At the HSE06-D3(BJ)//r2SCAN+rVV10 level, the etch step HBr(g) → Br (on 1 Cu) + H (on 1 O) (HBr splitting its H-Br bond, starting over Cu and O) on pristine Cu$_{2}$O(111) (in-plane cell area of 1.24 nm²) (remark: not checked against measurements; the surface is metastable, as it has a lower form) shows a relative energy of the product (separated reactants = 0) of -2.31 eV.

At the HSE06 level, a Co atom occupying a Ga lattice site in InGaZnO$_{4}$ in P2/m (Ga and Zn ordered in rows, charge 0, spin 2, about Cs symmetry, nucleus: Co with 5 O at 1.87 to 2.16 Å, part of the defect and with the most spin) shows a N↑ − N↓ in the atom's Voronoi cell of 3.174 electrons, a site-projected net spin of p character (PAW sphere) of 0.043 electrons and a d contribution to the site's PAW-sphere spin magnetisation of 3.092 electrons.

At the CCSD(T)//ωB97X-D3(BJ) level, the gas-phase ion-pair formation e⁻ + Ti(O)H → TiO⁺ + H⁻ + e⁻ (remark: not checked against measurements; some of this molecule's thresholds have a large triples correction) shows a reaction threshold energy from thermochemistry at 0 K of 8.67 eV.

At the scalar-relativistic r2SCAN level, the isolated neutral O–Cs diatomic system (zero of energy at infinitely separated atoms, lowest electronic state obtained) (remark: not checked against measurements) shows a V(r = 0.5 Å) of 868.3 eV, a V(r = 0.6 Å) of 496.6 eV, a V(r = 0.7 Å) of 303.2 eV, a V(r = 0.8 Å) of 190.4 eV, a V(r = 0.9 Å) of 117.6 eV and a V(r = 1 Å) of 70.61 eV.

At the PBE0-D3(BJ) level, the gas-phase reaction WCl6 → WCl5 + Cl shows a reactant W-Cl distance to the leaving group of 2.283 angstrom, a Σ(Wiberg-Mayer bond orders) to the leaving ligand of 0.94, a relaxed force constant of the dissociating bond of 225 N/m, a q$_{Bader}$(LG), reactant (LG = leaving group) of -0.44 e and a bond snapping energy (electronic, unrelaxed fragments) of 323 kJ mol⁻¹.

According to transition-state theory on optB88-vdW//r2SCAN+rVV10, tricarbonyl(trimethylenemethane)ruthenium adsorbed on a full inhibitor layer of trimethoxy(propyl)silane (bound by Si(nPr)(OMe)3 → SiC5H13O2* + CH3O*; 1.3 per nm²) on bare C54-TiSi2(001) (1.57 nm² cell, gas at 10 Pa) (remark: not checked against measurements; the slab has a lower form; with estimated vibrations) has a log10 of the equilibrium site occupancy (fraction of sites) by the intact molecule at 250 °C, neglecting reactions of -6.9.

At the a collision-limit estimate on ωB97M(2)//PBE0-D3(BJ) level, the gas-phase reaction [MoI4]2 → 2 MoI4 (remark: not checked against measurements; a ground state's spin is unsure) shows a log10 of an upper bound on the high-pressure rate constant in s⁻¹ at 200 °C of 11.5 and a log10 of an upper bound on the high-pressure rate constant in s⁻¹ at 300 °C of 12.7.

At the B2GP-PLYP-D3(BJ)//ωB97X-D3(BJ) level, the gas-phase dissociative electron attachment e⁻ + BiCl2 → BiCl + Cl⁻ (remark: not checked against measurements) shows a reaction threshold energy from thermochemistry at 0 K of -0.80 eV.

At the rev-vdW-DF2 level, MoO$_{2}$(CH$_{3}$)I on Mo(111) shows a shortest Mo(adsorbate)–Mo(surface) bond length of 2.61 angstrom, a smallest bond length between C of the adsorbate and Mo of the surface of 2.37 angstrom, a smallest bond length between I of the adsorbate and Mo of the surface of 2.86 angstrom, a smallest bond length between O of the adsorbate and Mo of the surface of 1.86 angstrom, a Mo–C bond length in the adsorbate of 2.34 angstrom and a longest carbon-hydrogen bond length in the adsorbate of 1.13 angstrom.

At the rev-vdW-DF2 level, the reaction IrO(hfac)* → Ir(hfac)* + O* on Ir(111) (hfac: hexafluoroacetylacetonate) shows an Ir-O bond length in the transition state (breaking bond) of 2.47 angstrom, a magnitude of the TS imaginary frequency with the slab atoms held fixed of 139 1/cm, a q$_{Bader}$(ads) at the TS of -0.66 e and a ZPE correction to the forward barrier of 0.02 eV.

At the CCSD(T)//ωB97X-D3(BJ) level, the gas-phase ion-pair formation e⁻ + GaH(OtBu) → Ga(OtBu)⁺ + H⁻ + e⁻ (remark: not checked against measurements) shows a reaction threshold energy from thermochemistry at 0 K of 9.18 eV.

At the r2SCAN + Boltzmann transport level, NiSi(010) (MnP structure type) covered by a thin melt-quenched TaN overlayer (44×10¹⁴ atoms/cm² in the layer, 2-sample average, 114 Å² lateral cell) (remark: this method missed its lab check on pure metals; a learned potential made the layer) shows a diffuse scattering fraction 1 - p (0 for specular scattering) of 0.917, a direction-averaged (ρ − ρ$_{bulk}$)·d per surface of a thick film of 19.89 μΩ cm nm, a dρ/d(1/t) per surface in the thick-film limit, J ∥ [100] of 15.35 μΩ cm nm and a dρ/d(1/t) per surface in the thick-film limit, J ∥ [001] of 24.42 μΩ cm nm.

At the rev-vdW-DF2 level, C$_{2}$H$_{6}$(ads) → C$_{2}$H$_{5}$(ads) + H(ads) on Si-terminated RhSi(011) (MnP type, axes b < a < c) (remark: this method missed its lab check) shows an E$_{a}$ from the adsorbed reactant of 1.12 eV and an E$_{TS}$ relative to the gas-phase reactant of 0.86 eV.

At the dielectric-dependent r2SCAN hybrid on r2SCAN geometries level, the perfect dislocation with an angle of 60° between Burgers vector and line direction in ZnS in F-43m (slip vector 1/2⟨110⟩ on (111), dislocation line ∥ ⟨110⟩, minimum-energy core of those found, 18 Å between the two cores of the dipole) (remark: the same calculation in HSE06 missed its lab check) shows a highest occupied level relative to the bulk VBM, over both cores (bulk band gap 3.95 eV) of 1.03 eV and a lowest unoccupied level relative to the bulk VBM (over both cores, bulk band gap 3.95 eV) of 3.68 eV.

According to RPBE on rescaled rev-vdW-DF2 geometries, W in place of one Si atom in the top plane of the Si-terminated TaSi2(10-12) surface (remark: the same calculation in rev-vdW-DF2 missed its lab check on pure metals) has a substitution energy of W for Si relative to bulk W and bulk Si of 2.93 eV and a ΔE$_{seg}$ (this site minus the equivalent site at 4.2 Å depth) of 0.66 eV.

At the HSE06 ΔSCF on r2SCAN+rVV10 geometries level, an N atom (in C9H24HfN3; bonded to 2 C and Hf, and to Si of the surface; N-C 1.50 to 1.51 Å, N-Hf 2.21 Å, N-surface Si 1.96 Å) of the adsorbed product of the step Hf(NEtMe)4 → Hf(NEtMe)3* + NEtMe* on bare β-Si3N4(0001) (coverage 0.67 per nm²) (remark: not checked against measurements; the surface is metastable, as it has a lower form; the product may have lower forms) shows a N 1s core-level shift relative to N bonded to 2 C and one Hf in gas-phase Hf(NEtMe)4 of 3.12 eV.

At the GGA-PBEsol level, L10 PtZn in P4/mmm (remark: not checked against measurements) shows an a-axis ρ₀λ figure of merit in the constant-mean-free-path approximation of 12.7 ×10⁻¹⁶ Ω m², a (ρ₀λ)_c, constant mean free path of 7.79 ×10⁻¹⁶ Ω m² and a (ρ₀λ)_avg, average over transport directions, constant mean free path of 10.5 ×10⁻¹⁶ Ω m².

According to rev-vdW-DF2, the reaction Ru(CH2CHCH2)2(cod)* + O* → Ru(CH2CHCH2)(cod)* + CH2CHCH2O* on Ru(0001) (cod: 1,5-cyclooctadiene) (remark: this method puts whole depositions too far uphill) has a ΔE$_{r}$ (each adsorbed species calculated separately) of -1.42 eV.

At the r2SCAN-D4//PBE0-D3(BJ) level, the gas-phase reaction TiCp2F2 → TiCp2F + F shows a DH_298 (bond dissociation enthalpy) of 482.3 kJ mol⁻¹.

According to harmonic transition-state theory on rev-vdW-DF2, Al(CH$_{3}$)$_{2}$F* dissociation into Al(CH$_{3}$)F* and CH$_{3}$* on W(110) (remark: this method missed its lab check on barriers; no saddle, as the path falls straight to the products) has a log10 k$_{b}$ (s⁻¹ per site, unit coverages) at 300 °C of 8.8 and a common logarithm of the reaction probability per molecule striking the surface from the gas at 300 °C of 0.0.

At the r2SCAN + T-matrix and Boltzmann transport level, a W atom occupying an Al lattice site in sapphire (Al$_{2}$O$_{3}$) (+3 charge state, 1 × 10²⁰ defects per cm³, excluding scattering by free carriers, isotropic average) (remark: this method missed its lab check on dopants that give free carriers; the defect's scattering is probably a little low) shows a κ$_{L}$ reduction at 300 K of 40 % and an added lattice thermal resistivity Δ(1/κ$_{L}$) at 300 K of 17 m K/kW.

According to RPBE//r2SCAN+rVV10, the etch reaction HfF4(s) + 4 HNMe2(g) → Hf(NMe2)4(g) + 4 HF(g) of bulk solid phase of HfF$_{4}$ in C2/c (remark: only r2SCAN+rVV10 has a lab check's verdict) has a total reaction energy per atom removed of 5.70 eV.

At the HSE06 level, a C interstitial in ordered In$_{0.125}$Al$_{0.875}$N in Cm (chemically ordered alloy) shows a nearest-neighbour C–N distance, charge state +4 of 1.36 angstrom, a nearest-neighbour C–N distance, charge state +2 of 1.17 angstrom, a nearest-neighbour C–N distance, charge state +1 of 1.24 angstrom, a nearest-neighbour C–N distance, charge state 0 of 1.31 angstrom, a nearest-neighbour C–N distance, charge state -1 of 1.39 angstrom and a nearest-neighbour C–N distance, charge state -2 of 1.54 angstrom.

According to rev-vdW-DF2, the reaction Al(dmap)(CH3)* → Al(CH3)* + dmap* on Al/Ni-terminated NiAl(110) (dmap: 1-dimethylamino-2-propoxide) (remark: this method missed its lab check; no saddle was found on the path) has a forward barrier on the proposed reaction coordinate, measured from the adsorbed reactant of 0.91 eV.